Computed values

| Formula | Symmetry | System | Functional | Remark | Result |
|---|---|---|---|---|---|
| BaO7Te2Zn | Ama2 | neutral Te vacancy (V_{Te}), 4b site (0.25, 0.43, 0.25), under Te-rich conditions | r²SCAN | - | formation energy of the unrelaxed defect 9.03 eV; ΔM_net 2 μ_B |
| MgSe2Zn | P-4m2 | neutral Mg vacancy (V_{Mg}), Mg-rich chemical potentials | r2SCAN+rVV10 | - | formation energy of the unrelaxed defect 5.53 eV; ΔM_net 2 μ_B |
| wurtzstannite Cu2GeHgS4 | - | neutral Cu vacancy (V_{Cu}), Cu-rich chemical potentials | r²SCAN | - | formation energy of the unrelaxed defect 0.72 eV |
| Al3InN4 | Cm | neutral In vacancy (V_{In}), In-rich chemical potentials | r²SCAN | - | formation energy of the unrelaxed defect 6.06 eV; ΔM_net 3 μ_B |
| NiPd2Pt2 | I4/mmm | neutral Pt vacancy, Pt-rich | r²SCAN | - | formation energy of the unrelaxed defect 1.83 eV; ΔM_net -1.1 μ_B |
| GaNi2 | P6_3/mmc | neutral Ga vacancy (V_{Ga}), Ga-rich chemical potentials | r²SCAN | Another defect let the crystal relax to a form that is 6 meV per atom lower, so the crystal may be unstable, though in a metal so small a gain may come from the sampling of k-points | formation energy of the unrelaxed defect 3.18 eV; ΔM_net 0.0 μ_B |
| Ca2IrO6Ru | C2/m | neutral O vacancy (V_{O}), 4i site at (0.37, 0, 0.45), O-rich conditions | r²SCAN | - | formation energy of the unrelaxed defect 3.96 eV; ΔM_net 0.0 μ_B |
| MoO6W | Amm2 | neutral O vacancy (V_{O}), Wyckoff position 4e at (0.5, 0.24, 0.34), O-rich limit | r²SCAN | - | formation energy of the unrelaxed defect 5.34 eV; ΔM_net 0.0 μ_B |
| CdO (cadmium(II) oxide) | I4/mcm | neutral Cd vacancy (V_{Cd}), Cd-rich chemical potentials | r²SCAN | - | formation energy of the unrelaxed defect 5.60 eV; ΔM_net 0.0 μ_B |
| LaRuSi | P4/nmm | neutral La vacancy (V_{La}), La-rich chemical potentials | r²SCAN | - | formation energy of the unrelaxed defect 3.06 eV; ΔM_net 0.0 μ_B |
| AlBMo MAB phase | - | neutral B vacancy (V_{B}), B-rich chemical potentials | r²SCAN | - | formation energy of the unrelaxed defect 1.31 eV; ΔM_net 0.0 μ_B |
| stannite-type AZTS | - | neutral S vacancy (V_{S}), S-rich chemical potentials | r²SCAN | - | formation energy of the unrelaxed defect 2.71 eV; ΔM_net 0.0 μ_B |
| AsBi2S2 | C2/m | neutral S vacancy (V_{S}), 4i site at (0.33, 0, 0.42), S-rich conditions | r2SCAN+rVV10 | - | formation energy of the unrelaxed defect 2.02 eV; ΔM_net 0.0 μ_B |
| Bi2SiO5 (bismuth metasilicate) | Cmc2_1 | neutral Bi vacancy (V_{Bi}), Bi-rich chemical potentials | r²SCAN | - | formation energy of the unrelaxed defect 8.96 eV; ΔM_net 1 μ_B |
| Ni3S16Ta4 | C2/m | neutral S vacancy (V_{S}), 4i site at (0.43, 0, 0.31), S-rich conditions | r2SCAN+rVV10 | Another defect let the crystal relax to a form that is 6 meV per atom lower, so the crystal may be unstable, though in a metal so small a gain may come from the sampling of k-points | formation energy of the unrelaxed defect 1.16 eV |
| AlCa2FeO3P | P4/nmm | neutral Fe vacancy (V_{Fe}), Fe-rich chemical potentials | r²SCAN | - | formation energy of the unrelaxed defect 1.24 eV; ΔM_net 2.9 μ_B |
| GaS3Y | Ama2 | neutral S vacancy (V_{S}), 4b site (0.25, 0.39, 0.71), under S-rich conditions | r2SCAN+rVV10 | - | formation energy of the unrelaxed defect 3.92 eV; ΔM_net 0.0 μ_B |
| Cu2Sb2Sr | P4/nmm | neutral Sb vacancy (V_{Sb}), 2b site (0.75, 0.25, 0.5), under Sb-rich conditions | r²SCAN | - | formation energy of the unrelaxed defect 0.95 eV; ΔM_net 0.0 μ_B |
| AgAs2La2MnO2 | P-4m2 | neutral As vacancy (V_{As}), As-rich chemical potentials | r²SCAN | - | formation energy of the unrelaxed defect 1.95 eV; ΔM_net 1 μ_B |
| Ag2AlBS4 | I-4 | neutral B vacancy (V_{B}), B-rich chemical potentials | r²SCAN | - | formation energy of the unrelaxed defect 4.20 eV; ΔM_net 1 μ_B |
| Ru4Si3 | Pnma | neutral Si vacancy (V_{Si}), Si-rich chemical potential, lattice site 4c, frac. coords. [0.15, 0.25, 0.97] | r²SCAN | - | formation energy of the unrelaxed defect 2.69 eV; ΔM_net 0.0 μ_B |
| Ag2PdO2 | Immm | neutral Ag vacancy, Ag-rich | r²SCAN | - | formation energy of the unrelaxed defect 0.61 eV |
| NaGeTaO5 | C2/c | neutral O vacancy, site 8f at 0.2 0.44 0.91, O-rich | r²SCAN | - | formation energy of the unrelaxed defect 5.22 eV; ΔM_net 0.0 μ_B |
| Al3GaSb4 | P-43m | neutral Al vacancy (V_{Al}), Al-rich chemical potentials | r2SCAN+rVV10 | - | formation energy of the unrelaxed defect 3.33 eV |
| B2La3N4 | Immm | neutral La vacancy (V_{La}), Wyckoff position 2a at (0, 0, 0), La-rich limit | r²SCAN | - | formation energy of the unrelaxed defect 6.79 eV |
| C20H12CuN2O4 | C2/c | neutral N vacancy, N-rich | r2SCAN+rVV10 | - | formation energy of the unrelaxed defect 5.44 eV; ΔM_net -1 μ_B |
| AgIn3P2Se2 | P-4m2 | neutral In vacancy (V_{In}), 2f site (0.5, 0.5, 0.26), under In-rich conditions | r2SCAN+rVV10 | - | formation energy of the unrelaxed defect 4.59 eV |
| hcp rhenium | P6_3/mmc | neutral monovacancy (V_{Re}), Re-rich chemical potentials | r²SCAN | - | formation energy of the unrelaxed defect 3.65 eV; ΔM_net 0.0 μ_B |
| AgRb2S4Ta | Fddd | neutral Ta vacancy (V_{Ta}), Ta-rich chemical potentials | r2SCAN+rVV10 | - | formation energy of the unrelaxed defect 9.94 eV; ΔM_net 1 μ_B |
| Cu2MgS4Si | Pmn2_1 | neutral Si vacancy (V_{Si}), Si-rich chemical potentials | r²SCAN | - | formation energy of the unrelaxed defect 5.32 eV |
| NaLa(SO4)2 (sodium lanthanum double sulfate) | P-1 | neutral O vacancy (V_{O}), 2i site at (0.23, 0.98, 0.87), O-rich conditions | r²SCAN | - | formation energy of the unrelaxed defect 3.37 eV; ΔM_net 0.0 μ_B |
| modified-fluorite ruthenium oxide | - | neutral O vacancy (V_{O}), O-rich chemical potentials | r²SCAN | - | formation energy of the unrelaxed defect 4.12 eV; ΔM_net 0.1 μ_B |